With r2SCAN shifted to the HSE06 gap, we obtain for β-rubidium silanide a static refractive index n(0) of 1.87, an electronic part of the relative permittivity (ε_el) of 3.48, a refractive index at 589 nm of 1.98, an optical anisotropy Δn in the long-wavelength limit of 0.044, a Δn at 589 nm of 0.085 and an Abbe number (ν_d) of 8.7.

Calculations on Sr₃Sb₂O (Cmcm) with r2SCAN+rVV10 yield a single-crystal elastic constant C11 of 67.2 GPa, a single-crystal elastic constant C12 of 29.6 GPa, a single-crystal elastic constant C13 of 20.2 GPa, a single-crystal elastic constant C22 of 99.0 GPa, a single-crystal elastic constant C23 of 21.6 GPa and a single-crystal elastic constant C33 of 73.0 GPa.

Calculations on BGSe (Pc) with r2SCAN+rVV10 yield a formation energy of -1.0 eV per atom.

With r²SCAN, we obtain for NiRhZnAl (F4̄3m) an unscreened intraband plasma energy of 5.67 eV, a lowest plasmon excitation energy of 19.37 eV, a localised surface plasmon Q factor (−ε_1/ε_2) for 633 nm light of 0.20, an α_s (opaque sample) of 40 %, a visible light transmittance of a 10 nm film of 31 % and an average interband ε₂ between 800 and 2500 nm of 22.

Calculations on WPd6Ga (P4/mmm) with r²SCAN yield an orbital-resolved DOS at E_F for W 5d (eV⁻¹ per W atom) of 1.83, an orbital-resolved DOS at E_F for Pd 4d (eV⁻¹ per Pd atom) of 0.25, an orbital-resolved DOS at E_F for Ga 4s (eV⁻¹ per Ga atom) of 0.025 and an orbital-resolved DOS at E_F for Ga 4p (eV⁻¹ per Ga atom) of 0.45.

Calculations on YAu₄Ga (P2/m) with r²SCAN yield a minimum gold–gallium bond distance d_min of 2.61 Å and a minimum yttrium–gold bond distance d_min of 2.99 Å.

With HSE, we obtain for Ba2CeF8 (C2/m) a theoretical energy gap of 4.0 eV.

Calculations on CaCuAl₂ (Cmcm) with r²SCAN yield a plasma frequency of 4.77 eV, an rms Fermi velocity ⟨v_F²⟩^(1/2) of 6.70 ×10⁵ m/s, a product of resistivity and mean free path of 16.0 ×10⁻¹⁶ Ω m², a minimum plasma energy ħω_p of 4.19 eV, a maximum plasma frequency of 5.10 eV and a resistivity scaling figure of merit ρλ for the best axis of 14.2 ×10⁻¹⁶ Ω m².

With r²SCAN, we obtain for ordered Hf₀.₅Zr₀.₅Al (P4/mmm) a C_abs/V of a small sphere in water (400–700 nm) of 16 μm²/μm³ and a C_abs/V of a small sphere in water (700–1350 nm) of 7.1 μm²/μm³.

With r²SCAN, we obtain for Sc4C2S (Cmcm) a formation energy of -1.1 eV per atom.

Calculations on CoPd₇ (I4/mmm) with r²SCAN yield a volumetric mass density of 11.4 g/cc.

With r2SCAN+rVV10, we obtain for CsLiNpS₃ (Cmcm) a size of the spin moment per neptunium atom with spin-orbit interaction included of 2.77 μ_B.